Simulation summary

1. Ba3O9Ti2Zr (P4/mmm), -3.6% biaxial strain in (001), no Poisson relaxation: PBEsol0 computed band gap 4.14 eV